## a 4-atom Nb cluster on monolayer WS2, lowest form found, unreacted with the surface
rev-vdW-DF2 results
remark: the same calculation in r2SCAN+rVV10 missed its lab check; the program warned about an electronic state
mean adsorption energy per atom relative to free atoms (positive = exothermic): 4.69 eV

## monoclinic InGaZnO$_{4}$ (P2/m), Ga$_{Zn}$–Li$_{Zn}$ center, Ga and Zn ordered in rows, charge +1, spin 1/2, about C1 symmetry, nucleus: O with 1 Ga at 1.92 Å, 1 Li at 2.01 Å and 1 Zn at 2.04 Å, with the most spin
DD-PBE0 on HSE06 geometries results
isotropic ¹⁷O HFCC: -49.5 MHz
anisotropic part b of the ¹⁷O hyperfine interaction (A∥ = a$_{iso}$ + 2b): -127 MHz
¹⁷O quadrupole coupling constant: -13.8 MHz
Voronoi spin population of the atom: 0.843 electrons

## non-crystalline MgAl$_{2}$O$_{4}$, reaction Mg-O + HF → Mg-F + H-O of one molecule with one Mg-O bond, at one 1.96 Å bond chosen for a low-lying TS, where the attacked Mg has 5 O neighbors and the leaving O has 2 Al and 1 Mg, at 109° and 133° to the bond
transition-state theory on r2SCAN+rVV10 results
remark: not checked against measurements; a learned potential made the glass; other bonds change too; includes the molecule's move from another atom, where it may react more easily; rough, as the saddle's unstable mode wasn't resolved; the attacked bond doesn't fully break; no tunnelling or back reaction
log10 prefactor (s⁻¹, incl. ZPE term, 25 °C): 13.3
log10 prefactor (s⁻¹, incl. ZPE term, 400 °C): 12.9
log10 prefactor (s⁻¹, incl. ZPE term, 900 °C): 12.8

## AlN, Ge$_{Al}$–O$_{N}$ center, charge -1, spin 1/2, about C1 symmetry, nucleus: Al with 4 N at 1.87 to 1.90 Å, 5.04 Å from the atom with the most spin
hybrid DFT (HSE06) results
remark: this charge is never the stable one
²⁷Al quadrupolar coupling constant: 2.67 MHz
asymmetry of the EFG tensor: 0.61
Voronoi spin population of the atom: 0.006 electrons
PAW-sphere s spin population of the atom: 0.002 electrons
spin-up minus spin-down p occupation in the atom's PAW sphere: 0.002 electrons
atomic d spin population ρ$_{d}$ (PAW sphere): 0.001 electrons

## a-InGaZnO (In:Ga:Zn = 2:1:3), In atom (neighbours O at 1.98, 2.05 and 2.06 Å; nearest metal Ga at 3.29 Å; 2.38 Å from the defect) at an O vacancy (charge +2; the missing O was bonded to 2 In and 2 Zn; nearest metals In at 2.4 Å, In at 2.4 Å, Zn at 2.6 Å, Zn at 3.4 Å and Zn at 3.5 Å)
HSE06 on r2SCAN geometries results
remark: such values missed their lab check, which had only other elements; a learned potential made the glass
¹¹⁵In quadrupolar coupling constant C_Q: 678 MHz
asymmetry η$_{Q}$ of the quadrupole coupling tensor: 0.44

## tetragonal NbAl$_{3}$ (I4/mmm), Cd diffusion by exchange with a vacancy, on the Al sublattice, in a pair with one Al vacancy
DFT (r2SCAN) results
net Bader charge of the Cd atom in the transition state: -0.46 e
m_Cd at the TS: 0 μB
relaxation volume ΔV$_{rel}$ at the transition state: 5.0 Å^3
shortest Cd–Al separation in the transition-state geometry: 2.66 Å
shortest Cd–Nb separation in the transition-state geometry: 2.72 Å

## Zr at the metal/ceramic-type coincidence boundary joining Rh(111) to the Si-terminated (111) face of 3C-SiC, areal solute density 1/0.75 nm⁻², commensurate 4:3 surface cells, θ = 30°, ε(SiC) = 0.7%, 0.7%
DFT (r2SCAN) results
remark: not checked against measurements; an idealized interface, with no sites tried inside the SiC; the conductor would break within itself first
free-surface segregation energy of a solute from a substitutional site in bulk Rh to the Rh fracture surface (negative if bound): -0.42 eV

## In-Ga-O in the amorphous phase (In:Ga at. ratio 1:1), O atom (bonded to 2 In and 1 Ga; 2.98 Å from the defect) at an O vacancy holding one H (charge -1; as H on metal; the missing O was bonded to 3 In and 1 Ga; nearest metals In at 1.6 Å, Ga at 1.7 Å, In at 2.4 Å, In at 2.4 Å and Ga at 3.6 Å)
DFT (r2SCAN) results
remark: not checked against measurements; a learned potential made the glass; metals trap two of the electrons, and in HSE06 such forms are almost never as stable as charge +1; without the cell's charged background, about 0.2 eV higher per unit of positive charge; with the core hole its sign may differ
initial-state O 1s binding energy relative to the average for oxygen in the defect-free film: -0.25 eV
initial-state ΔBE(O 1s) vs. the same atom without the defect: 0.11 eV

## AlCp adsorbed on Al/Cu-terminated η2-CuAl(001) (axes b < c < a)
RPBE//rev-vdW-DF2 results
remark: the same calculation in rev-vdW-DF2 missed its lab check
formation energy (against AlCp(g)): -0.81 eV
formation energy E$_{f}$ with respect to solid aluminum and gaseous CH$_{4}$ and H$_{2}$: 6.41 eV

## OSG network (SiCOH) of composition Si$_{30}$C$_{10}$O$_{55}$H$_{30}$ with a third as many CH3 groups as silicon atoms, reaction Si-CH3 + HBr → Si-Br + CH4 of one molecule with one Si-CH3 bond, TS structure, single representative site, starting from Si-C length 1.83 Å, attacked Si coordination 3 O + 1 C, leaving C coordination 3 H + 1 Si, angles at C of 109, 111 and 112 deg to the bond
r2SCAN+rVV10 results
remark: the glass is a bond-switching model
imaginary frequency ω$_{i}$ of the unstable mode in an otherwise rigid glass: 292 1/cm
Si(attacked)–C(leaving) distance: 2.21 Å
distance between the attacked Si and the Br of the molecule: 2.92 Å
interatomic distance between the reacting molecule's Br and the migrating H: 2.00 Å
distance between the leaving-group carbon and the transferring hydrogen: 1.22 Å

## O vacancy with added NH near the interface of SiO2 on the polar faces of 4H-SiC (model 3), 0.8 Å into a-SiO$_{2}$ from interface 1, SiO$_{2}$/4H-SiC(0001) (Si face)
hybrid DFT (HSE06) results
remark: one site in one model
total spin magnetization in charge state 0: 0.00 μB

## Ba:HfO$_{2}$ in the antipolar Pbca phase, 6.25 cation% Ba, with compensating V_O on 3.12% of O sites, epitaxially strained to the (111) plane of the polar phase at +2% biaxial strain, in its own lowest-energy orientation, single Hf$_{30}$Ba$_{2}$O$_{62}$ SQS
DFT (r2SCAN) results
remark: not checked against measurements
energy relative to the polar o-phase (Pca2_1) film: -9.4 meV per formula unit

## polar orthorhombic Hf$_{0.5}$Zr$_{0.5}$O$_{2}$ (space group 29) with cation-site Ca at 6.25% and compensating O vacancies on 3.12% of the O sublattice, ε = -2% (biaxial), (001) film, Hf$_{15}$Zr$_{15}$Ca$_{2}$O$_{62}$ SQS supercell, uniform P reversal, oxygen moving across the cation planes via a Pbcm structure
r2SCAN+rVV10 results
transition-state cell volume normalised by the number of cation sites: 32.75 Å^3
calculated energy gap (at the transition state): 3.6 eV

## t-ZrO$_{2}$, Co$_{Zr}$, growth conditions chosen to minimise the dopant's formation energy, chemical potentials of -1.77 eV (Co) and -8.96 eV (Zr) referenced to the elements
r2SCAN with HSE06 band edges results
remark: a lower state may be missing; not checked against measurements
formation energy at the VBM for charge state -4: 17.30 eV

## cubic C (Fd$\bar{3}$m), S$_{C}$, charge +1, spin 1/2, about C3v symmetry, nucleus: S with 4 C at 1.69 to 1.82 Å, part of the defect and with the most spin
hybrid DFT (HSE06) results
³³S NQCC: 18.5 MHz
asymmetry of the EFG tensor: 0.00
Voronoi spin population of the atom: 0.371 electrons
PAW-sphere s spin population of the atom: 0.015 electrons
spin-up minus spin-down p occupation in the atom's PAW sphere: 0.164 electrons
atomic d spin population ρ$_{d}$ (PAW sphere): 0.126 electrons

## V_O–2F complex near the o-Hf$_{0.5}$Zr$_{0.5}$O$_{2}$(100)/a-SiO$_{2}$ interface, distance from interface 1 into the amorphous SiO$_{2}$: 5.7 Å
DFT (r2SCAN) results
remark: one site in one model; includes a wider rearrangement of the stack; not checked against measurements
binding energy (positive if bound) relative to 2 separate atoms of interstitial F 5.9 Å into the amorphous SiO2 (Fermi level at the VBM of orthorhombic Hf0.5Zr0.5O2): 6.54 eV
binding energy (positive if bound) relative to 2 separate atoms of interstitial F 5.9 Å into the amorphous SiO2 (Fermi level at mid-gap of orthorhombic Hf0.5Zr0.5O2): 6.54 eV

## an extra Ir atom in amorphous AlN, mean over cells' lowest sites
r2SCAN+rVV10 on r2SCAN geometries results
remark: not checked against measurements; a learned potential made the glass
(0/+1) CTL above the VBM: 0.83 eV
(-1/0) CTL above the VBM: 1.44 eV

## ferroelectric orthorhombic HfO$_{2}$, N$_{O}$–Sr$_{Hf}$ center, charge 0, spin 1/2, on the O site with 3 Hf at a mean 2.10 Å, about C1 symmetry, nucleus: Hf with 7 O at 2.02 to 2.34 Å, 2.97 Å from the atom with the most spin
PBEsol on HSE06 geometries results
remark: the electron may be partly the host's own; the isotropic part lacks core polarization
Hf-177 isotropic HFCC: 12.9 MHz
¹⁷⁷Hf anisotropic hyperfine parameter b (A∥ = a + 2b): 2.08 MHz

## monoclinic P21/c Hf$_{0.5}$Zr$_{0.5}$O$_{2}$ with 6.25% cation-site Mg doping and 3.12% of O sites vacant for charge compensation, epitaxially strained to the (111) plane of the polar phase at -2% biaxial strain, in its own lowest-energy orientation, single Hf$_{15}$Zr$_{15}$Mg$_{2}$O$_{62}$ SQS
DFT-PBEsol results
remark: not checked against measurements; the monoclinic phase is strongly distorted
shortest lattice parameter of the pseudocubic cell: 5.051 Å
b$_{pc}$ (a$_{pc}$ ≤ b$_{pc}$ ≤ c$_{pc}$): 5.133 Å
longest pseudocubic lattice constant: 5.294 Å

## HfO$_{2}$ (polar orthorhombic, No. 29) doped with La on 3.12% of cation sites and H on 1.56% of anion sites, σ = 0, one Hf$_{31}$LaO$_{63}$H SQS supercell, coherent polarization reversal with polar/spacer layer exchange
DFT-PBEsol results
remark: not checked against measurements; another path to the same state is lower
ferroelectric switching energy barrier: 89.2 meV per formula unit

## hexagonal Ru (P6$_{3}$/mmc), defect pair of titanium and off-center fluorine, each replacing one ruthenium atom,, cell with 96 lattice sites, actual separation 3.11 Å, nominal site separation 2.65 Å, no bridging host atom, F 3-fold coordinated to Ru
DFT (r2SCAN) results
remark: this method missed its lab check on indium's pairs in Cu and Ag; may include binding to the vacancy beside F; the interaction reaches far, so further shells and periodic images may matter
binding energy (positive for attraction): 0.079 eV

## Si–Si scission by aqueous N(CH$_{3}$)$_{4}$⁺/OH⁻ in SiH$_{2}$(OH)-SiH$_{3}$ (Si cluster model), associative mechanism, 3 additional explicit waters, preformed etchant complex at 1 mol/L
ωB97M-V/SMD//B3LYP-D4 results
remark: this method missed its lab check
reactant complex (RC) electronic energy relative to infinitely separated reactants: -80.0 kJ mol⁻¹
electronic energy of the first transition state (Si-O bond formation) relative to the separated reactants: -34.2 kJ mol⁻¹
ΔE$_{elec}$ of the first intermediate (adduct) vs. separated reactants: -59.4 kJ mol⁻¹
E$_{el}$(TS2, Si–Si breaking) − E$_{el}$(separated reactants): -55.5 kJ mol⁻¹
E$_{el}$(INT2, bond cleaved, new group on the center) − E$_{el}$(separated reactants): -79.6 kJ mol⁻¹
electronic energy of TS3 (H transfer) relative to the separated reactants: -68.4 kJ mol⁻¹

## h-BN, C$_{B}$–V$_{N}$ center, expt. lattice, q = 0, sym. Cs
DFT (r2SCAN) results
average C–N bond length over 2 bonds to the defect C: 1.387 Å
total spin moment m$_{spin}$: 0 μB

## Ga-Zn-O in the amorphous phase (Ga:Zn at. ratio 2:1), H atom (of a hydroxyl; nearest O at 1.002 and 1.71 Å; its O has Ga at 1.89 Å (which has 4 O), Zn at 2.03 Å (4 O), Zn at 2.35 Å (3 O)) at interstitial H (charge -1; as a hydroxyl; nearest metals Ga at 2.5 Å, Zn at 2.5 Å, Zn at 2.5 Å, Zn at 2.6 Å and Ga at 2.7 Å)
DFT (r2SCAN) results
remark: such values missed their lab check, which had only other elements; a learned potential made the glass; metals trap two of the electrons; includes a lasting rearrangement of the glass
electric quadrupole coupling constant C_Q of the ²H nucleus: 0.189 MHz
asymmetry η$_{Q}$ of the quadrupole coupling tensor: 0.05

## Ge(100)-(2×1), with one H on each dimer atom, band of the skeletal bend at N bonded to two C and Hf (mixed with the skeletal bend at Hf bonded to Ge and three N; the higher in wavenumber of 2 such; one mode per cell) at the reacting site after the step Ge-H* + Hf(NEtMe)4 → Ge-Hf(NEtMe)3* + HNEtMe, 1.3 nm² cell
r2SCAN+rVV10 results
remark: the product may have lower forms
relative contribution of the named vibration to the band: 41 %

## ZrCp(NMe2)3 adsorbed on the bare Al(111) surface, not dissociated, surface concentration 0.91E14 cm-2
rev-vdW-DF2 results
remark: partly dissociated, with a bond stretched by over 18%
minimum N-Al distance between adsorbate N and surface Al: 1.98 Å

## cubic RuTi (Pm$\bar{3}$m), Cr diffusion by exchange with a vacancy, on the Ru sublattice, in a pair with one Ru vacancy
DFT (r2SCAN) results
net Bader charge of the Cr atom in the transition state: -0.49 e
m_Cr at the TS: 0 μB
relaxation volume ΔV$_{rel}$ at the transition state: -0.1 Å^3
shortest Cr–Ti separation in the transition-state geometry: 2.47 Å
shortest Cr–Ru separation in the transition-state geometry: 3.06 Å

## W-decorated Σ27 (115)[1$\bar{1}$0] STGB in face-centered cubic Cu, on Cu sites, solute coverage 1.0 atoms/nm²
LAK + Landauer transport results
remark: the same calculation in r2SCAN missed its lab check on pure metals' clean boundaries; may depend on the cell's size; may not be converged; the boundary changed form in its last relaxation
excess specific resistance relative to the clean boundary: 0.293 fΩ m²
Sharvin-corrected specific resistance: 0.417 fΩ m²
mean electron reflectivity: 32.0 %
Landauer conductance per unit area: 0.7656 ×10¹⁵ S/m²

## gaseous InI, name: indium monoiodide
binary-encounter-Bethe (BEB) theory on G0W0 levels//ωB97X-D3(BJ) results
remark: not checked against measurements
total cross section for ionization by electron impact at 70 eV: 10.5 Å²
total cross section for ionization by electron impact at 100 eV: 9.69 Å²
total cross section for ionization by electron impact at 200 eV: 7.31 Å²
total cross section for ionization by electron impact at 500 eV: 4.24 Å²
total cross section for ionization by electron impact at 1000 eV: 2.57 Å²

## tetragonal WSi$_{2}$ (I4/mmm), Y$_{Si}$
RPBE on r2SCAN geometries results
remark: not checked against measurements; may not be converged with the cell's size
solution energy of Y relative to bulk Y and bulk Si: 3.32 eV

## theta-Al$_{2}$O$_{3}$ (C2/m), V$_{Al}$-mediated Ca$_{Al}$ diffusion, path: the lowest for long-range travel along one line, charge -4
DFT (r2SCAN) results
remark: depends on the cell's size; a rival form or path lies close; it may have changed its form; not checked against measurements
E$_{m}$ at +2% biaxial (001) in-plane strain: 2.211 eV

## bare θ-TaN(0001), ending in Ta, surface Ta atom (bonded to H and 3 N; level with the adsorbate-free surface's top heavy atom) beside reacted EtOH (split into C2H5O (on Ta) and H (on Ta)), coverage 1.12 per nm²
r2SCAN ΔSCF on r2SCAN+rVV10 geometries results
remark: its lab check passed, but had no case like this; the surface is metastable, as it has a lower form; its calibration, in a metal, may not carry over; other products may be lower
BE(Ta 4f7/2) relative to the Fermi edge with single-line experimental calibration: 22.58 eV